First-principles data

Fe2CoNi2 (I4mm), (110) surface, 6.9 Å film by MEAM (force field) -> specific surface energy 2.09 J/m²
N-phase NaNbO3(11-20) surface, film 10.8 angstroms in thickness by DFT (PBE) (remark: doubtful: it includes the strain energy of another functional's geometry) -> specific surface energy 0.82 J/m²
zincblende CdSe(110) surface (F-43m, cubic), film 10.8 angstroms in thickness by PBE0@PBE -> calculated minimum direct band gap 2.750 eV [measured: bulk CdSe (sphalerite, F-43m): band gap = 1.7 eV (300 K, direct)]
wolframite-type NiWO4(001) surface, film 9.8 angstroms in thickness by DFT (PBEsol) -> average nearest-neighbor distance ⟨dNN⟩ 1.855 angstrom, geometric slab thickness excluding atomic radii 9.046 angstrom, minimum distance between any two atoms 1.777 angstrom
trigonal Hf3WAl2C2 (P3m1, trigonal) by revPBE -> DOS within ~0.4 eV of EF 0.352 states/eV per atom
monoclinic Ge3Si3N8 (Pm, monoclinic), neutral germanium vacancy (V(Ge)) (site 1 of 3), supercell size: 28 atoms by mBJ -> calculated electronic gap between occupied and empty levels 1.970 eV
CaPdAuSi2 (F222) by DFT (PBEsol) -> average volume per atom 17.8 Å³/atom
trigonal Ga3Sc2AlN6(10-10) surface (P31m, trigonal), film 9.9 angstroms in thickness by DFT (PBE) -> electron affinity (EA) 2.13 eV
rhombohedral NaZn4As3 (R-3m, rhombohedral) by DFT (r2SCAN) -> DOS within ~0.4 eV of EF 0.032 states/eV per atom
cubic MnGa2O4 (Fd-3m, cubic), neutral gallium vacancy (V(Ga)), relative to the pure elements, supercell of 28 atoms by DFT (PBE) -> defect formation energy 4.28 eV
FeNiB2 (Amm2) by DFT (PBEsol) -> unit-cell parameter a 2.988 angstrom, b lattice parameter 2.856 angstrom, length of lattice vector c 7.266 angstrom, density ρ 7.292 g/cm³, average nearest-neighbor distance ⟨dNN⟩ 1.950 angstrom, minimum distance between any two atoms 1.821 angstrom
rhombohedral Al3V3N8 (R3, rhombohedral), tin-on-aluminum substitution (Sn(Al)), 1 in every 6 substituted by SevenNet-l3i5 (machine-learned potential) -> substitution energy E_sub 2.84 eV
tetragonal Pt2In3Ga (P-4m2, tetragonal), neutral indium vacancy (V(In)) (site 2 of 3), relative to the pure elements, supercell of 24 atoms by PET-MAD-S 1.6 (machine-learned potential) -> defect formation energy 1.65 eV
rhombohedral SnSi3 (R-3m, rhombohedral), indium-on-tin substitution (In(Sn)), 1 in every 8 substituted by DFT (LDA) -> DOS within ~0.4 eV of EF 0.100 states/eV per atom
WSTe, two-dimensional (2D) nanosheet by optB86b-vdW (remark: doubtful) -> valence band maximum below the vacuum level 5.93 eV
orthorhombic W3MoSi8(010) surface (Cmmm, orthorhombic), film 3.9 angstroms in thickness by DFT (r2SCAN) -> work function φ 4.52 eV
orthorhombic tridymite (SiO2) (C2221, orthorhombic), (110) face, film 4.4 angstroms in thickness by DFT (LDA) (remark: doubtful: it includes the strain energy of another functional's geometry) -> specific surface energy 0.65 J/m² [measured: SiO2 (amorphous): mean surface energy = 0.26 J/m² (296 K, total surface energy, anhydrous, heat of solution)]
CuPt-ordered InGaAs2 (R3m), Zn substituting for In, under -1% of biaxial strain in the (0001) plane ({111} on the underlying cubic axes), 14.3% Zn by PBE+D3 -> calculated electronic gap between occupied and empty levels 0.000 eV
rhombohedral In3Al2PAs4(11-20) surface (R3m, rhombohedral), film 4.2 angstroms in thickness by DFT (PBEsol) -> valence band maximum below the vacuum level 5.34 eV
monoclinic Ni2P2As3F3 (Cm, monoclinic) by rev-vdW-DF2 -> unit-cell parameter a 6.200 angstrom, b lattice parameter 9.575 angstrom, length of lattice vector c 6.572 angstrom, density ρ 3.936 g/cm³, average nearest-neighbor distance ⟨dNN⟩ 2.002 angstrom, conventional unit cell angle β 94.20 degrees
monoclinic MgCd3S2Se2 (Cm, monoclinic) by PET-MAD-S 1.6 (machine-learned potential) -> bulk modulus K 54 GPa
hexagonal BN (P-6m2, hexagonal), two-dimensional (2D) nanosheet, 1 ML by r2SCAN+rVV10 -> electron affinity (EA) 0.86 eV [measured: BN (cubic, F-43m): electron affinity = -0.3 eV]
Li3Al2, (10-11)-oriented slab, ~11 Å thick ({411} of the parent cubic lattice), outermost Li replaced by Zn by DFT (PBEsol) -> average nearest-neighbor distance ⟨dNN⟩ 2.684 angstrom, z_max − z_min of the atomic positions 10.75 angstrom, substituent–host nearest-neighbor distance in the film 2.587 angstrom
ZrGeTe4 (Cmc21), (110) surface, 11.5 Å film by DFT (PBEsol) -> electron affinity (EA) 4.28 eV
CsRbFCl (P4mm), (110) surface, 12.6 Å film by DFT (r2SCAN) -> valence band maximum below the vacuum level 6.11 eV
B2 CoFe (Pm-3m) by DFT (PBE) -> unit-cell parameter a 2.850 angstrom, density ρ 8.232 g/cm³, average nearest-neighbor distance ⟨dNN⟩ 2.468 angstrom, minimum distance between any two atoms 2.468 angstrom [measured: a = 2.86 Å (wairauite), density = 8.2 g/cm³ (wairauite)]
Mg3ZnS4 (R-3m), (11-20) surface, 9.1 Å film by DFT (PBEsol) -> specific surface energy 0.94 J/m²
monoclinic SnGeSi2O8 (C2, monoclinic) by HSE06@PBE -> calculated widest band gap in the vicinity of the Fermi level 5.149 eV, calculated electronic gap between occupied and empty levels 5.149 eV
rhombohedral BiSbSe2Te (R3m, rhombohedral) by rVV10 -> single-crystal elastic constant C13 25.88 GPa, single-crystal elastic constant C33 46.70 GPa, single-crystal elastic constant C44 27.07 GPa, Hill-averaged Poisson ratio 0.263
SmTe (P63/mmc) by DFT (LDA) -> magnetic moment per atom 2.99 μB/atom
rhombohedral Ti2CN (R-3m, rhombohedral), neutral carbon vacancy (V(C)), supercell size: 32 atoms by DFT (r2SCAN) -> DOS within ~0.4 eV of EF 0.310 states/eV per atom
HfO2 (Pca21), (100) surface, 7.9 Å film by SevenNet-l3i5 (machine-learned potential) -> specific surface energy 1.09 J/m²